Computed values

* gas-phase ligand exchange Rh(EtCp)(chd) + AlH3 → RhH(chd) + AlH2(EtCp), chd: 1,3-cyclohexadiene: ωB97M-V//ωB97X-D3(BJ) (remark: not checked against measurements) reaction enthalpy ΔH_r (298 K) 149.2 kJ mol⁻¹, free enthalpy of reaction Δ_rG at 100 °C and 1 bar 128.8 kJ mol⁻¹, free enthalpy of reaction Δ_rG at 200 °C and 1 bar 122.7 kJ mol⁻¹, free enthalpy of reaction Δ_rG at 300 °C and 1 bar 116.5 kJ mol⁻¹, free enthalpy of reaction Δ_rG at 400 °C and 1 bar 110.2 kJ mol⁻¹
* the gas-phase protolysis Sc(OH)Br2 + H2O → Sc(OH)2Br + HBr: CCSD(T)//ωB97X-D3(BJ) (remark: the same calculation in ωB97M-V missed its lab check on transition metals' reaction enthalpies) reaction enthalpy ΔH_r (298 K) 36.1 kJ mol⁻¹
* the gas-phase protolysis Rh(C2H4)2Cp + CH3SH → Rh(C2H4)2(CH3S) + CpH: PW6B95-D3(BJ)//ωB97X-D3(BJ) (remark: the same calculation in ωB97M-V missed its lab check on transition metals' reaction enthalpies) reaction enthalpy ΔH_r (298 K) 112.5 kJ mol⁻¹
* protolytic elimination of HI from SiH2I2 + CH3C(O)OH to form SiH2IOC(CH3)(O) in the gas phase: PBE0-D3(BJ)//ωB97X-D3(BJ) reaction enthalpy ΔH_r (298 K) 1.4 kJ mol⁻¹
* insertion reaction WBr5 + SiF2 → W(SiBrF2)Br4 in the gas phase: ωB97M-V//ωB97X-D3(BJ) (remark: this method missed its lab check on transition metals' reaction enthalpies; strong spin-orbit coupling is left out; an atom bridges the metal and another atom in the product) reaction enthalpy ΔH_r (298 K) -149.2 kJ mol⁻¹, free enthalpy of reaction Δ_rG at 100 °C and 1 bar -81.1 kJ mol⁻¹, free enthalpy of reaction Δ_rG at 200 °C and 1 bar -62.3 kJ mol⁻¹, free enthalpy of reaction Δ_rG at 300 °C and 1 bar -43.5 kJ mol⁻¹, free enthalpy of reaction Δ_rG at 400 °C and 1 bar -24.8 kJ mol⁻¹
* gas-phase protolysis MoHCp(CO)3 + HI → MoCpI(CO)3 + H2: r²SCAN-D4//ωB97X-D3(BJ) (remark: the same calculation in ωB97M-V missed its lab check on transition metals' reaction enthalpies) reaction enthalpy ΔH_r (298 K) -59.8 kJ mol⁻¹
* protolytic elimination of HCl from SiH2ClOH + H2O to form SiH2(OH)2 in the gas phase: r²SCAN-D4//ωB97X-D3(BJ) reaction enthalpy ΔH_r (298 K) -5.7 kJ mol⁻¹
* gas-phase addition of GeH4 to rhodium mono(acetylacetonate) producing RhH(GeH3)(acac), acac: acetylacetonate: PBE0-D3(BJ)//ωB97X-D3(BJ) (remark: the same calculation in ωB97M-V missed its lab check on transition metals' reaction enthalpies; a ground state's spin is unsure; a species has a lower, rearranged form; the bond is only partly broken in the product) reaction enthalpy ΔH_r (298 K) -154.1 kJ mol⁻¹